Formula & Space group & Method & Formation energy [eV per atom] \\
\hline
Ca3Ni2Ga9 & Immm & r2SCAN+rVV10 & -0.49 \\
Na$_3$Au$_3$Bi$_2$ & R$\bar{3}$m & r2SCAN+rVV10 & -0.31 \\
Sc$_2$HfN & Immm & DFT-r2SCAN & -1.00 \\
CeRh$_3$B$_2$ & P6/mmm & DFT-r2SCAN & -0.76 \\
Ba$_7$SrNi$_8$F$_{32}$ & P1 & r2SCAN+U & -3.27 \\
Ca2GdO3 & P-3m1 & r2SCAN+rVV10 & -3.18 \\
TiNbBe4 & F-43m & DFT-r2SCAN & -0.21 \\
TiSe$_5$ & Cmcm & r2SCAN+D4 & -0.65 \\
Li$_{13}$Ni$_9$O$_{22}$ & P$\bar{1}$ & DFT-r2SCAN & -1.60 \\
Ca$_2$GaPbN & P2$_1$/m & r2SCANh & -0.75 \\
Ca5MnO6 & C2/m & r2SCANh & -3.00 \\
Ba6Pd2Ag & P-31m & DFT-r2SCAN & -0.35 \\